How well do first-principles methods describe NdGa6 (P4/nbm)?

### Lattice constant c
| source | value | notes |
|---|---|---|
| PBEsol | 7.645 Å | calculated |
| expt. | 7.608 Å | Ga6Pu type |

### Lattice constant a
| source | value | notes |
|---|---|---|
| PBEsol | 5.897 Å | calculated |
| expt. | 5.991 Å | Ga6Pu type |